{"formula": "Sc2LiGa2", "sg": "P4/mbm", "xc": "DFT (PBEsol)", "formation energy per atom [eV/atom]": -0.47}
{"formula": "Cd5SSe3Te", "sg": "R3m", "case": "(11-20) facet, 4.3-Å-thick slab", "xc": "PBEsol+D3", "remark": "doubtful: it includes the strain energy of another functional's geometry", "γ_surf [J/m^2]": 0.45}